TaWMo2 [Fm-3m]
functional: r²SCAN
shear modulus: 119 GPa
Young's modulus: 311 GPa
Poisson ratio: 0.31
density: 14.3 g/cm³
hydrostatic bulk modulus: 270 GPa
universal anisotropy index: 0.26

La2Pd9Bi [P4/mmm]
functional: r²SCAN
remark: metallic, and in good metals electrons carry most of the heat
bulk over shear modulus: 2.76
longitudinal sound speed: 4.10 km/s
transverse sound speed: 2.02 km/s
mean sound speed: 2.27 km/s
Debye temperature: 258 K
minimum lattice thermal conductivity: 0.66 W/(m K)

Sr6Nb2O11 [P1]
functional: r2SCAN shifted to the HSE06 gap
refractive index at long wavelengths: 1.93
electronic permittivity: 3.72
refractive index at 589 nm: 1.97
birefringence at long wavelengths: 0.019
birefringence at 589 nm: 0.020
Abbe number: 34

HfPd9Al2 [P4/mmm]
functional: r²SCAN
shear modulus: 65.3 GPa
Young's modulus: 175 GPa
Poisson ratio: 0.34
density: 11 g/cm³
hydrostatic bulk modulus: 184 GPa
universal anisotropy index: 1.4

Pd8Ga2B [C2/m]
functional: r²SCAN
formation energy: -0.4 eV/atom

NaLiNpSe3 [P21/m]
functional: r2SCAN+rVV10
mean Bader charge (Na): 0.85 e
mean Bader charge (Li): 0.90 e
mean Bader charge (Np): 1.90 e
mean Bader charge (Se): -1.22 e

NaMoCl6 [P4_2/m]
functional: r2SCAN+U+rVV10
electrons per atom (filled shells, Mo 4d): 4.4
electrons per atom (filled shells, Cl 3p): 5.3
band centre from the valence band top (filled shells, Cl 3p): -1.95 eV

SrCuCrTe3 [P2_1/m]
functional: r2SCAN+rVV10
volume: 27 Å³/atom

Sr3AlSbO7 [I4mm]
functional: r²SCAN
elastic constant (C11): 278 GPa
elastic constant (C12): 74.7 GPa
elastic constant (C13): 79.8 GPa
elastic constant (C33): 132 GPa
elastic constant (C44): 76.2 GPa
elastic constant (C66): 104 GPa

Fr4CdNi3F12 [R-3m]
functional: r2SCAN+U
nearest neighbours (Ni–F): 2.01 Å
nearest neighbours (Cd–F): 2.28 Å
nearest neighbours (Fr–F): 3.10 Å

AcCrO4Cl [C2/m]
functional: r²SCAN
electron mass (normal to the ab plane): 3.7 m_e
electron mass (along a): 6.2 m_e
electron mass (along b): 10 m_e

Gd4Cr4O11 [P1]
functional: r2SCAN+U
electron density of states mass: 3.2 m_e
effective density of conduction states at 300 K: 1.4e+20 per cm³
distance to the next conduction band of its spin: 0.09 eV
distance to the conduction bottom of the other spin: 0.01 eV
hole mass: 2.4 m_e
hole density of states mass: 5.6 m_e

C12H14N2O [P2_1]
functional: HSE
calculated band gap: 5.2 eV

BeGa2S4 [I-42m]
functional: r²SCAN
electron mass (in the ab plane): 0.24 m_e
electron mass (along c): 0.42 m_e

NaCdVCl6 [P-31c]
functional: r2SCAN+U+rVV10
hole mass (in the ab plane): 8.5 m_e

Ba4Pd3Ge [Pmm2]
functional: r²SCAN
remark: metallic, and in good metals electrons carry most of the heat
bulk over shear modulus: 3.02
longitudinal sound speed: 2.63 km/s
transverse sound speed: 1.26 km/s
mean sound speed: 1.42 km/s
Debye temperature: 133 K
minimum lattice thermal conductivity: 0.29 W/(m K)

CuZn2GaSe4 [R3m]
functional: r²SCAN
mean interband ε2 from 800 to 2500 nm: 4.4

Ba2YMnO6 [Fm-3m]
functional: HSE
calculated band gap: 0.0 eV

Na3Ca2AuO6 [C2/m]
functional: HSE
calculated band gap: 3.3 eV

Mg5Pd4Pt [P4/mmm]
functional: r²SCAN
resistivity times mean free path along worst axis: 18.7 ×10⁻¹⁶ Ω m²

Ti3P2S8 [P-3m1]
functional: r2SCAN+rVV10
calculated whole band gap of the insulating spin: 1.11 eV

TaVSi [P-62m]
functional: r²SCAN
elastic constant (C11): 373 GPa
elastic constant (C12): 118 GPa
elastic constant (C13): 147 GPa
elastic constant (C33): 304 GPa
elastic constant (C44): 154 GPa

HfFe4Al [F-43m]
functional: r²SCAN
formation energy: -0.2 eV/atom

NiCoFeO4 [Imma]
functional: r2SCAN+U
magnetic moment: 0.4 μB/atom